First-principles data

| crystal | symmetry | method | remark | result |
|---|---|---|---|---|
| K2PbHfTe4 | P2/m | r2SCAN | without LO-TO splitting | highest-frequency Γ mode without LO–TO splitting 149 1/cm |
| Hf₂Sn | I4/mcm | MACE-MPA-0 (machine-learned potential) | - | wavenumber of the lowest-lying optical phonon at the Brillouin zone centre (negative if imaginary) 39.20 1/cm |